Simulation summary

When two H sitting in one O vacancy of amorphous In-Ga-Zn oxide having In:Ga:Zn = 2:1:2 (mean over sites) is calculated with r2SCAN + transition-state theory (remark: a learned potential made the glass; not checked against measurements), the common logarithm of the jump frequency in s⁻¹ for the lowest-barrier H migration step among metal cations, charge state 0, at 100 °C is 5.5, the common logarithm of the jump frequency in s⁻¹ for the lowest-barrier H migration step among metal cations, charge state 0, at 250 °C is 7.7 and the common logarithm of the jump frequency in s⁻¹ for the lowest-barrier H migration step among metal cations, charge state 0, at 400 °C is 8.9.

When the reaction O-H* + HfI4 → O-HfI3* + HI at a full inhibitor layer of trimethoxy(propyl)silane (bound by Si(nPr)(OMe)3 + H* → SiC5H13O2* + CH4O; 2.5 per nm²) on amorphous HfO2 with 6.7 OH per nm² (1.19 nm² cell) is calculated with ωB97M-V//r2SCAN+rVV10 (remark: not checked against measurements; an unconfirmed saddle; one patch of a glass that a learned potential made), the transition-state energy relative to the separated reactants is -0.29 eV, the activation barrier relative to the adsorbed state is 0.37 eV and the shift of the transition-state energy by the inhibitor, inhibited less uninhibited surface, each at its best site is 1.97 eV.

When the gas-phase electron-impact dissociative ionization e + AlF₂I → AlFI⁺ + F + 2e is calculated with CCSD(T)//ωB97X-D3(BJ) (remark: not checked against measurements), the thermochemical threshold at 0 K is 14.35 eV.

We ran ωB97M(2) with measured sublimation enthalpies and rev-vdW-DF2's formation energy of the solid on the reaction Ir(CH2CHCH2)3(g) + Al(C2H5)3(g) → IrAl(s) + 15/2 C2H4(g) (remark: the same calculation in ωB97M-V missed its lab check) and found that its ΔH_rxn(298 K) is 1.37 eV.

We ran transition-state theory on CCSD(T)//PBE0-D3(BJ) on the gas-phase reaction RuCpEt(CO)2 + H2O → RuEt(OH)(CO)2 + CpH (remark: not checked against measurements; the saddle lies below the separated products; the barrier from the reactants' complex may be much higher) and found that its log10(k_obs/s⁻¹) under pseudo-first-order conditions, 100 Pa co-reactant, 200 °C is -14.2, its log10(k_obs/s⁻¹) under pseudo-first-order conditions, 100 Pa co-reactant, 300 °C is -11.3 and its log10(k_obs/s⁻¹) under pseudo-first-order conditions, 100 Pa co-reactant, 400 °C is -9.3.

We ran ωB97M-V//r2SCAN+rVV10 on ZrCl4 adsorbed on α-quartz SiO2(0001) with 9.7 geminal silanols per nm² (coverage 0.70 per nm², intact) (remark: the same calculation in r2SCAN+rVV10 missed its lab check) and found that its adsorption energy E_ads (negative = exothermic) is -1.31 eV.

When the ligand exchange [Ti(OH)₄(H₂O)₂] + C₂H₈O₇P₂ → [TiO(C₂H₆O₇P₂)(H₂O)₃] + 2 H₂O in water (ligand, in any protonation state: 1-hydroxyethane-1,1-diphosphonate) is calculated with ωB97M-V/SMD//B3LYP-D4 with no outer waters (remark: not checked against measurements, and ωB97M-V/SMD's mean absolute error on binding constants is 8.1 log units), the log10(Keq) at T = 25 °C is 18.3 and the standard-state reaction Gibbs free energy (25 °C) is -104.3 kJ mol⁻¹.

We ran binary-encounter-Bethe (BEB) theory on Hartree-Fock orbitals with an ωB97M-V threshold on gaseous W(NMe2) (name: (dimethylamido)tungsten) (remark: not checked against measurements; Hartree-Fock's electronic state may differ from DFT's) and found that its electron-impact ionization rate constant (Maxwellian EEDF, Te = 2 eV) is 1.6e-15 m³/s, its electron-impact ionization rate constant (Maxwellian EEDF, Te = 3 eV) is 7.5e-15 m³/s, its electron-impact ionization rate constant (Maxwellian EEDF, Te = 5 eV) is 3.2e-14 m³/s and its electron-impact ionization rate constant (Maxwellian EEDF, Te = 10 eV) is 1.2e-13 m³/s.

When Gd-substituted wurtzite Al₀.₆₇Sc₀.₃₃N (4.17% cation-site substitution) (stress-free, one quasi-random Al30Sc16Gd2N48 cell, single domain) is calculated with GGA-PBEsol (remark: the same calculation in r2SCAN+rVV10 missed its lab check), the piezo coefficient d33 is 33.7 pm/V, the piezo coefficient d31 is -12.1 pm/V, the piezo coefficient d15 is -2.7 pm/V and the d33,f with in-plane substrate clamping, along c is 15.76 pm/V.

When an oxygen interstitial in Al₃Nb (space group I4/mmm) (most stable site, O next to 5 Al and 1 Nb) is calculated with r²SCAN, the lowest of the three local vibrational mode energies of O (host atoms fixed) is 33 meV, the ħω_2 of O in the frozen host (ω1 ≤ ω2 ≤ ω3) is 33 meV and the energy of the highest of the three local vibrational modes of O in a frozen host lattice is 56 meV.

When a boron substitutional next to the vacancy in Ge-I (at the measured lattice, charge 0, spin 1/2, about Cs symmetry, nucleus: Ge with 4 Ge at 2.45 to 2.48 Å, 5.95 Å from the atom with the most spin, mean of 2 alike) is calculated with HSE (remark: sensitive to the k-mesh; rough, as it's sensitive to the k-mesh; the isotropic part lacks core polarization), the ⁷³Ge Fermi contact hyperfine interaction is -17.7 MHz and the ⁷³Ge dipolar hyperfine constant T (A∥ = a_iso + 2T) is -1.36 MHz.

We ran HSE on hydrogen interstitial close to the amorphous Al₂O₃/amorphous In₃GaZn₂O₈ interface (0.5 Å into the amorphous Al2O3 from interface 2, bonded to 1 O at charge +1, bonded to 1 In + 1 Zn at charge -1) (remark: one site in one model; one charge is only metastable; its depth differs with its charge; this method missed its lab check) and found that its thermodynamic transition level ε(+1/-1) relative to the valence band maximum of amorphous Al₂O₃ is 4.00 eV and its thermodynamic transition level (+1/-1), energy below the conduction band minimum of amorphous Al₂O₃ is 1.44 eV.